At the r2SCAN + T-matrix and Boltzmann transport level, Ga-site Pb (PbGa) in GaAs (gallium arsenide) (net charge +1 per defect, number density 1 x 10^20/cm^3, scattering by free charge carriers excluded) (remark: this method missed its lab check on dopants that give free carriers; the defect's scattering is probably a little low) shows a lattice thermal conductivity κ_L at 200 K of 33.2 W/(m K), a lattice thermal conductivity κ_L at 400 K of 18.9 W/(m K) and a lattice thermal conductivity κ_L at 600 K of 13.1 W/(m K).